Simulation summary

* cubic dysprosia, As-for-Dy substitution, Wyckoff 8a site, 6-fold coordinated by O, mean neighbour distance 2.28 Å: HSE06 distance from the As atom to its nearest neighbour, O (charge +2) 1.88 Å, displacement of the As atom from the lattice site (charge +2) 0.00 Å, distance from the As atom to its nearest neighbour, O (charge 0) 1.86 Å, displacement of the As atom from the lattice site (charge 0) 0.36 Å, distance from the As atom to its nearest neighbour, O (charge -2) 2.11 Å, displacement of the As atom from the lattice site (charge -2) 0.97 Å
* bixbyite In2O3 in Ia-3, interstitial As: r²SCAN distance from the As atom to its nearest neighbour, O (charge +5) 1.85 Å, distance from the As atom to its nearest neighbour, O (charge +3) 1.82 Å
* ZnInGaO4 in R3m, As on O's site, on the 3a site with 1 Ga + 3 Zn neighbours at a mean 1.98 Å: r²SCAN (remark: this charge state isn't settled) distance from the As atom to its nearest neighbour, O (charge +5) 1.82 Å, displacement of the As atom from the lattice site (charge +5) 1.70 Å, distance from the As atom to its nearest neighbour, Zn (charge 0) 2.30 Å, displacement of the As atom from the lattice site (charge 0) 0.25 Å, distance from the As atom to its nearest neighbour, Zn (charge -1) 2.26 Å, displacement of the As atom from the lattice site (charge -1) 0.26 Å
* rutile titanium dioxide, interstitial As atom: DD-RSH-CAM (remark: this charge state isn't settled) distance from the As atom to its nearest neighbour, O (charge +5) 1.74 Å, distance from the As atom to its nearest neighbour, O (charge +3) 1.76 Å, distance from the As atom to its nearest neighbour, O (charge 0) 1.79 Å
* MgAl2O4 spinel in Fd-3m, As on Mg's site: DD-RSH-CAM distance from the As atom to its nearest neighbour, O (charge -1) 2.02 Å, displacement of the As atom from the lattice site (charge -1) 0.58 Å
* hexagonal lanthana, As-for-La substitution: HSE06 distance from the As atom to its nearest neighbour, O (charge +2) 1.68 Å, displacement of the As atom from the lattice site (charge +2) 0.71 Å, distance from the As atom to its nearest neighbour, O (charge 0) 1.81 Å, displacement of the As atom from the lattice site (charge 0) 0.03 Å
* B-Nb2O5 in C2/c, As on O's site, on the 8f site with 2 Nb neighbours at a mean 1.94 Å: HSE06 (remark: this charge state isn't settled) distance from the As atom to its nearest neighbour, O (charge +5) 1.72 Å, displacement of the As atom from the lattice site (charge +5) 1.41 Å, distance from the As atom to its nearest neighbour, O (charge +3) 1.79 Å, displacement of the As atom from the lattice site (charge +3) 1.23 Å, distance from the As atom to its nearest neighbour, Nb (charge -1) 2.24 Å, displacement of the As atom from the lattice site (charge -1) 0.46 Å
* paratellurite (tellurium dioxide), As-for-Te substitution: HSE06 distance from the As atom to its nearest neighbour, O (charge +1) 1.66 Å, displacement of the As atom from the lattice site (charge +1) 0.48 Å, distance from the As atom to its nearest neighbour, O (charge -1) 1.77 Å, displacement of the As atom from the lattice site (charge -1) 0.13 Å